tetragonal Mg₂Ir₂P in P4/mbm by r²SCAN+SOC → formation energy -0.5 eV/atom
rhombohedral ordered Ba₀.₅Ca₀.₅S in R3̄m by PBEsol → bulk modulus 53 GPa
Al2PBi in I-42d, +1.5% uniaxial strain along [001] by r2SCAN → volume 26 Å³/atom
4H-Ag, uniaxial strain ε = +1.2% along [112̄0] by HISS (remark: without LO-TO splitting) → highest zone-center phonon frequency 152 cm-1
CrB-type ZrSi by rev-vdW-DF2 → density of states within about 0.2 eV of the Fermi level 0.283 states/eV per atom
monoclinic AuCd₂InSe₄ in Cm by HSE06 → formation energy -0.6 eV/atom
monoclinic CaZrSn₂O₇ in C2, same cell size and shape as CaZrTi₂O₇ by r2SCAN → lowest optical phonon at the zone centre (negative if imaginary) -53.87 cm⁻¹, mean electronic relative permittivity 3.604, long-wavelength refractive index (mean over directions) 1.898
tetragonal Ta₂Ag in I4/mmm by PET-OMAD-S (machine-learned potential) → volume 17 Å³/atom
tetragonal TiSiC₂ in P4̄m2, uniaxial strain ε = +1.6% along [100] by SCAN+rVV10 → volume 12 Å³/atom
monoclinic ordered ZnSe₀.₅S₀.₂₅Te₀.₂₅ in Cm by Stillinger-Weber (force field) → shear modulus (Hill average) 34.10 GPa, Young's modulus (Hill average) 89.51 GPa, highest zone-centre vibration of the computed cell 414.8 cm⁻¹, energy of mixing from Zn4S3Te and Zn4Se3Te in the Cm structure 4.823 meV/atom, Poisson's ratio (Hill average) 0.313, longitudinal speed of sound in a polycrystal 4.955 km/s
tetragonal W₂IrRh in I4/mmm by PBEsol → density of states within about 0.2 eV of the Fermi level 0.444 states/eV per atom, mean Fermi velocity 7.386 10⁵ m/s, shear modulus (Hill average) 191.0 GPa, Young's modulus (Hill average) 483.4 GPa, elastic constant C11 494.8 GPa, elastic constant C12 308.3 GPa
Pb3SnO6 in R-3 by M11 → computed band gap 6.5 eV
rhombohedral Hg₇S₃SeTe₃ in R3m by Stillinger-Weber (force field) → elastic constant C44 16.12 GPa, Poisson's ratio (Hill average) 0.355, longitudinal speed of sound in a polycrystal 2.994 km/s, transverse speed of sound in a polycrystal 1.420 km/s, elastic Debye temperature 155.0 K
MoTiSe4 in P-6m2 by rVV10 (remark: without LO-TO splitting) → highest zone-center phonon frequency 309 cm-1
tetragonal Na₂Fe₂OS₂ in I4/mmm by PBEsol → net magnetic moment 1.0 μB/atom
orthorhombic NbNi₂ in Immm, biaxially strained by +1.2% in the (001) plane by HSE06 → density of states within about 0.2 eV of the Fermi level 0.459 states/eV per atom, mean Fermi velocity 5.911 10⁵ m/s